DFT results

| Formula | Case | Functional | Remark | Quadrupole coupling C_Q of ⁶⁷Zn [MHz] |
|---|---|---|---|---|
| InGaZnO₄ (amorphous, low density, 5.53 g/cm³) | Zn atom (bonded to 3 O; to 4 O without the defect; 2.94 Å from the defect) at interstitial H (charge -1; as a hydroxyl; nearest metals Ga at 2.3 Å, Zn at 2.6 Å, In at 2.8 Å, In at 2.8 Å and Zn at 2.9 Å) | LAK on r²SCAN geometries | such values missed their lab check; a learned potential made the glass; it may ionize in a larger cell; metals trap two of the electrons, and in HSE06 such forms are almost never as stable as charge +1; includes a lasting rearrangement of the glass | 59.5 |